Calculated properties

1. wet-chemical oxidation of the Ge-Ge bond in the germanium model cluster Ge(GeH3)3-GeH3 by aqueous peracetic acid containing HF, concerted oxidation pathway, 3 extra explicit waters, 1 mol L⁻¹ pre-associated etchant: LC-ωPBE-D3(BJ)/SMD//B3LYP-D4 (remark: this method missed its lab check) Gibbs energy of the reactant complex relative to the separated reactants (25 °C) 11.6 kJ/mol, Gibbs energy of the transition state relative to the separated reactants (2 Ge-O bonds form, Ge-Ge breaks and O-O breaks, 25 °C) 177.0 kJ/mol, Gibbs energy of the product complex relative to the separated reactants (25 °C) -327.3 kJ/mol
2. niobium diboride (NbB2) [P6/mmm], F at an interstitial site, lowest-energy site, F coordinated by 1 B: r2SCAN meta-GGA (remark: the real crystal is probably full of vacancies, unlike this ideal one) Bader charge of F -0.92 e, Bader volume of F 7.2 Å³
3. tetragonal barium titanium oxide [P4mm], K at an interstitial site, Δμi = 0 for all elements, relative to the elemental phases: HSE06 hybrid DFT (remark: the perfect host is probably unstable at 0 K; a lower state may be missing; not checked against measurements) formation energy with Fermi level in mid gap 4.81 eV, most stable charge with Fermi level in mid gap 1 e, formation energy with Fermi level at valence band top (charge +1) 3.14 eV
4. HZO (HfZrO4) [Cmmm], Cd at the Hf position: r2SCAN meta-GGA Bader charge of the Cd atom (defect charge -2) 1.37 e